DFT results

Compound, Space group, System, Method, Result
ScSiBi4, "C2/m, #12", without spin polarization, r2SCAN+rVV10, volume 29.4 Å³/atom
iron silicide (FeSi3), "Cmmm, #65", -, DFT-r2SCAN, density 4.37 g/cm³; energy above competing phases 193 meV/atom; cohesive energy 4.69 eV/atom; states at Fermi level 0.32 per eV per atom
strontium manganese oxide (Sr2MnO3), "Pca2_1, #29", -, DFT-r2SCAN, volume 15.8 Å³/atom
yttrium nickel oxide (Y3NiO6), "P-1, #2", -, r2SCAN+U, volume 13.3 Å³/atom